Calculations on substitutional silicon on the hafnium site neighboring substitutional magnesium on the hafnium site in ferroelectric orthorhombic hafnium oxide (charge -2, C1 symmetry) with HSE06 at r²SCAN's lattice (remark: the structure may be metastable in r2SCAN) yield a ⟨d(Si–O)⟩ over 2 O neighbors of the defect Si of 1.682 angstrom.